According to PW6B95-D3(BJ)//ωB97X-D3(BJ), the gas-phase ligand exchange Ni(CH2CHCH2)Cp + AlH3 → NiH(CH2CHCH2) + AlH2Cp (remark: not checked against measurements) has an enthalpy change at 298 K from the separated reactants to the singlet activated complex of step 1 of 2 of -14.6 kJ/mol.
According to r²SCAN+rVV10, the reaction B-O + H2O → B-OH + H-O of one molecule with one B-O bond in borosilicate glass (Si$_{30}$B$_{8}$O$_{72}$ model, Si:B = 15:4) (at one 1.37 Å bond picked for a low transition state, with the attacked B bonded to 3 O, and the leaving O to 1 B and 1 Si at an angle of 124° to the bond, at the transition state) (remark: the glass is a bond-switching model) has an atoms-in-molecules (AIM) charge on the B undergoing attack of 2.44 e, a Bader charge of the leaving oxygen of -1.52 e, a partial charge (Bader) on the molecule's O of -1.34 e and a Bader effective charge of the H atom that undergoes transfer of 0.65 e.
At the TASK on r²SCAN geometries level, 3C-SiC (F-43m) with Sb on 6.25% of the C sites (3.0×10²¹ cm⁻³) (periodic array of neutral dopants, at the undoped r2SCAN lattice, no spin-orbit coupling) (remark: not checked against measurements) shows a valence-band shift ΔE$_{v}$ relative to the undoped crystal, aligned at the host cores of 0.685 eV, a valence-band-edge spectral weight after doping of 54 %, an atom-projected weight of Sb at the valence band edge E$_{V}$ of 30 %, a CBM energy of the doped crystal relative to the pristine CBM, after alignment at the host cores of -0.297 eV, an unfolded weight at the conduction band edge E$_{c}$ of 96 % and a percentage contribution of antimony to the conduction band minimum (CBM) of 8.1 %.
At the PBEsol on HSE06 geometries level, a complex of a Ge dopant on an Al site and H in an interstitial position in alpha-Al$_{2}$O$_{3}$ (R-3c) (charge +1, spin 1/2, about C1 symmetry, nucleus: O with 3 Al at 1.85 to 1.96 Å and 1 Ge at 2.14 Å, 2.14 Å from the atom with the most spin) (remark: this charge is never the stable one) shows an isotropic hyperfine parameter a for ¹⁷O of -61.5 MHz, an anisotropic part b of the ¹⁷O hyperfine interaction (A∥ = a$_{iso}$ + 2b) of -13.7 MHz, a nuclear quadrupole coupling constant of ¹⁷O of 2.19 MHz and an atomic spin population (Voronoi partitioning) of 0.087 electrons.
According to PW6B95-D3(BJ)//ωB97X-D3(BJ) (ωB97X-V for some structures), the gas-phase protolysis Ru(C2H5)Cp(CO)2 + HCl → Ru(C2H5)Cl(CO)2 + CpH (remark: the same calculation in ωB97M-V missed its lab check on activation energies; part of the path wasn't followed, so the barrier may be higher; a lower saddle may exist) has an enthalpy of the singlet transition state relative to the separated reactants at 298 K of 119.5 kJ/mol.
According to r²SCAN+rVV10, La in place of Hf at the 180° domain wall on (100) in polar orthorhombic (Pca21) Hf0.5Zr0.5O2 (with the tetragonal pattern kept and the polar layers in register, cations ordered in planes that alternate along c, charge -1, defect at (0, 0, 0) of the non-polar parent's cell, one defect per 51 Å² of wall, wall moving with oxygen staying in its cation tetrahedron) (remark: not checked against measurements; depends on the cell's width) has a total barrier to moving the same area of domain wall with no defect present of 0.281 eV.
At the hybrid DFT (HSE06) level, interstitial H in amorphous In-Ga-Zn oxide (In:Ga:Zn = 2:1:3) (mean over 5 sites with 2 Zn around the site) (remark: a learned potential made the glass; probably too shallow; leaves out levels buried in the valence band) shows an occupied KS level of H measured from the conduction-band minimum, q = -1 of -1.71 eV.
At the r²SCAN + T-matrix and Boltzmann transport level, a Cd dopant on an In site in zinc-blende InP (q = -1, defect density 1×10²⁰ cm⁻³, without phonon-carrier scattering) (remark: this method missed its lab check on dopants that give free carriers; the defect's scattering is probably a little low) shows a κ$_{L}$ (300 K, boundary MFP 20 nm) of 4.45 W/m·K, a κ$_{L}$ (300 K, boundary MFP 100 nm) of 11.2 W/m·K and a κ$_{L}$ (300 K, boundary MFP 1000 nm) of 26.2 W/m·K.
At the BEEF-vdW + harmonic transition-state theory on rescaled rev-vdW-DF2 geometries and vibrations level, inward diffusion of C at the Rh(100) surface (1.7 C atoms/nm², from its most stable site on the surface to that up to 2.15 Å deep) shows a decimal logarithm of the rate constant k in reciprocal seconds at 200 °C of -5.2, a decimal logarithm of the rate constant k in reciprocal seconds at 300 °C of -2.1 and a decimal logarithm of the rate constant k in reciprocal seconds at 400 °C of 0.2.
According to transition-state theory on r²SCAN+rVV10, the reaction Si-Si + NH3 → Si-NH2 + H-Si of one molecule with one Si-Si bond in amorphous SiC:H with a hydrogen content of 42 at.% (simulation cell Si$_{40}$C$_{44}$H$_{60}$) (for cleavage of one typical 2.31 Å bond between the Si under attack (bound to 1 H, 2 C, 1 Si) and the departing Si (bound to 2 C, 2 Si, at 103°, 113° and 114° to that bond)) (remark: not checked against measurements; the glass is a bond-switching model; other bonds change too; may be several orders of magnitude too high; no tunnelling or back reaction) has a base-10 logarithm of the unimolecular rate constant in s⁻¹ for reaction of the pre-reactive complex at 25 °C of -36.2 and a common logarithm of the rate per bond in s⁻¹ at sorption equilibrium with 1 bar of gas at 25 °C of -43.0.
At the DFT (r2SCAN) level, a Mo dopant on a Ga site in wurtzite GaN (P6$_{3}$mc) (charge +3, atom: Ga with 4 N at 1.91 to 2.08 Å, 3.3 Å from the defect) shows a ground-state Bader charge of Ga of 1.62 e and a Bader charge difference Δq of Ga (defective minus pristine crystal) of 0.01 e.
According to RPBE on rescaled rev-vdW-DF2 geometries, substitutional F at the Al site 5.5 Å below the Al-terminated γ-TiAl(110) surface (4-atom reference cell for Miller indices, F off its nominal site in the optimized geometry) (remark: the same calculation in rev-vdW-DF2 missed its lab check on pure metals) has a formation energy of substitutional F on the Al site relative to HF(g) − 1/2 H$_{2}$(g) and Al(s) of 2.03 eV.
At the scalar-relativistic r²SCAN level, a free pair of neutral phosphorus and thallium atoms (lowest-lying state found, rV(r)/(Z_1Z_2) in atomic units) (remark: not checked against measurements) shows a screening function φ(0.25 Å) of 0.160, a screening function φ(0.3 Å) of 0.123, a screening function φ(0.35 Å) of 0.0972, a screening function φ(0.4 Å) of 0.0775, a screening function φ(0.45 Å) of 0.0621 and a screening function φ(0.5 Å) of 0.0502.
According to DFT (r2SCAN), an O atom (of a hydroxyl; neighbours Zn at 2.00 Å (which has 4 O), Zn at 2.03 Å (4 O), Zn at 2.04 Å (4 O); H at 0.978 Å; 0.98 Å from the defect) at interstitial H (charge +1; as a hydroxyl; nearest metals Zn at 2.3 Å, Zn at 2.6 Å, Zn at 2.6 Å, Zn at 2.7 Å and Ga at 2.8 Å) in non-crystalline InGaZnO$_{4}$ (remark: not checked against measurements; a learned potential made the glass; without the cell's charged background, about 0.2 eV higher per unit of positive charge; with the core hole its sign may differ) has an initial-state O 1s core-level shift (CLS) from the mean O binding energy in the defect-free film of 0.24 eV and a defect-induced initial-state shift in the O 1s binding energy of the same atom of 0.48 eV.
At the r²SCAN molecular dynamics level, the N primary knock-on atom (PKA) in Si$_{3}$N$_{4}$ (β-Si3N4 structure, on a threefold axis, bonded to 3 Si, 182-atom cell at 0 K, kicked along [-0.81 1 -0.19 -0.42], 18° from pointing at a bonded neighbour, on a line that passes 0.6 Å from the Si atom 1.6 Å ahead, one trajectory after a recoil of 32.6 eV) shows a potential energy increase ΔU with respect to the ideal lattice after 26.92 fs of 17.68 eV, a potential energy increase ΔU with respect to the ideal lattice after 38.41 fs of 24.62 eV, a potential energy increase ΔU with respect to the ideal lattice after 57.92 fs of 26.12 eV, a potential energy increase ΔU with respect to the ideal lattice after 87.71 fs of 21.27 eV, a potential energy increase ΔU with respect to the ideal lattice after 130.21 fs of 19.70 eV and a potential energy increase ΔU with respect to the ideal lattice after 197.01 fs of 20.36 eV.
According to r²SCAN ΔSCF on r²SCAN+rVV10 geometries, a C atom (in C3H9Si; bonded to 3 H and Si; one of 3 alike) of reacted SiMe3Cl (split into C3H9Si (on O) and Cl (on Hf)) on bare, unpassivated (001) surface of the monoclinic polymorph of HfO$_{2}$ (0.95 nm⁻² coverage) (remark: not checked against measurements; the surface is metastable, as it has a lower form; other products may be lower) has a C 1s binding energy shift relative to C bonded to 3 H and one Si in gas-phase SiMe3Cl of -0.82 eV, an initial-state part of the C 1s shift (relative to C bonded to 3 H and Si in gaseous SiMe3Cl) of 0.24 eV and a final-state (screening) part of the C 1s shift (relative to C bonded to 3 H and Si in gaseous SiMe3Cl) of -1.06 eV.